We ran GLLB-SC on MoTeBr (space group F-43m, #216) and found that its mean electron mass is 0.87 m_e. When ordered Ba$_{0.5}$Sr$_{0.5}$WO$_{4}$ (space group I-4, #82) is calculated with PET-OMat-S (machine-learned potential), the shear modulus (Hill average) is 25.05 GPa, the Young's modulus (Hill average) is 65.61 GPa, the elastic constant C11 is 95.70 GPa, the elastic constant C12 is 50.74 GPa, the elastic constant C13 is 37.18 GPa and the elastic constant C33 is 80.30 GPa. When ordered Hf$_{0.5}$Zr$_{0.5}$SnS$_{4}$ (space group Pm, #6) (biaxial ε$_{∥}$ = -1%, (001) plane) is calculated with vdW-DF-cx, the calculated band gap is 0.7 eV. We ran PBE on ordered Hf$_{0.5}$Zr$_{0.5}$N (space group P-1, #2) and found that its density of states within about 0.4 eV of the Fermi level is 0.306 states/eV per atom. When RuGe$_{2}$ (space group Fm-3m, #225) (lattice parameters set to RuCu$_{2}$ values) is calculated with PBEsol, the density of states within about 0.2 eV of the Fermi level is 0.720 states/eV per atom. When a sheet of GeCrTe3 (+3.6% biaxial strain in its plane) is calculated with PBE, the hole mass (harmonic mean over directions) is 0.415 m_e, the largest spin moment on one atom is 3.111 μB, the energy relative to the unstrained cell is 21.55 meV/atom and the mean in-plane stress, positive in tension is 2.196 N/m. When B6P (space group R-3m) (-2% biaxial strain in the (10-10) plane) is calculated with CHGNet 0.3.0 (machine-learned potential), the volume is 9 Å³/atom. We ran HSE06 on a freestanding sheet of Ge$_{2}$SbScSe$_{5}$ (biaxial strain ε$_{∥}$ = +1%) (remark: doubtful) and found that its electron affinity is 4.1 eV. We ran SCAN on W$_{2}$TiVO$_{8}$ (space group Pmmm, #47) (+3% equibiaxial strain in (001), other strain components zero) (remark: doubtful) and found that its density of states within about 0.4 eV of the Fermi level is 0.661 states/eV per atom. We ran r²SCAN+D3(BJ)-ATM on Ba$_{2}$AlNbO$_{6}$ (space group P4/mmm, #123) (remark: without LO-TO splitting) and found that its top optical phonon is 691 cm-1. We ran PBE+D3(BJ) on W$_{3}$PtS$_{8}$ (space group P-6m2, #187) and found that its density is 7.854 g/cm³, its mean distance to the nearest neighbour is 2.415 Å, its lattice constant a is 3.187 Å, its lattice constant c is 24.11 Å and its mean distance from the Pt site to its 6 nearest neighbours is 2.418 Å. We ran MACE-MPA-0 (machine-learned potential) on BeSiCO (space group Amm2, #38) and found that its energy of formation is -1.0 eV/atom.